Computed values

| formula | case | method | relaxation of the top interlayer spacing (negative if it contracts) [%] |
|---|---|---|---|
| L12 Al3Li(111) with a flat, clean surface | primitive 2D unit cell of the surface | r2SCAN | 1.1 |
| Al-terminated P63/mmc Al3Ir(0001) with a flat, clean surface | cut with its top layer 1.32 Å above the next (Al/Ir) layer, primitive surface cell | r2SCAN | -13.2 |
| C49 TiSi2(001) with a flat, clean surface | primitive 2D unit cell of the surface | r2SCAN | -1.6 |
| L10 TiAl(111) with a flat, clean surface | 111 Å² surface cell | r2SCAN | -0.4 |
| Zr-terminated ZrAl(010) surface, CrB structure type, atomically flat and clean | cleaved so that the top layer lies 0.96 Å above the next layer, (Al), 1×1 cell | r2SCAN | -20.4 |
| clean, atomically flat fcc Rh(100) | surface area per cell: 116 Å² | r2SCAN | -4.6 |
| Si-terminated C11b WSi2(101) with a flat, clean surface | cut with its top layer 0.99 Å above the next (W) layer, primitive surface cell | r2SCAN | -3.9 |
| Al-terminated RuAl(111) surface, CsCl structure type, atomically flat and clean | primitive 2D unit cell of the surface | r2SCAN | -23.9 |
| Al-terminated L12 Al3Sc(211) with a flat, clean surface | primitive surface cell | r2SCAN | -15.7 |
| Hf-terminated CuAl2-type Hf2Si(101) with a flat, clean surface | cut with its top layer 0.38 Å above the next (Si) layer, primitive surface cell | r2SCAN | -56.6 |
| fcc Ir(311) with a flat, clean surface | primitive surface cell | r2SCAN | -24.3 |
| Co-terminated fluorite CoSi2(210) with a flat, clean surface | primitive 2D unit cell of the surface | r2SCAN | -2.5 |
| C49 ZrSi2(001) with a flat, clean surface | primitive 2D unit cell of the surface | r2SCAN | -3.5 |
| bare, flat (321) face of bcc molybdenum | primitive 2D unit cell of the surface | r2SCAN | -11.8 |
| Si-terminated LuSi(110) surface, CrB structure type, atomically flat and clean | cleaved so that the top layer lies 0.60 Å above the next layer, (Si), 1×1 cell | r2SCAN | -16.1 |
| Ta-terminated Ta2Si(101) surface, CuAl2 structure type, atomically flat and clean | cleaved so that the top layer lies 0.34 Å above the next layer, (Si), 1×1 cell | r2SCAN | -123.4 |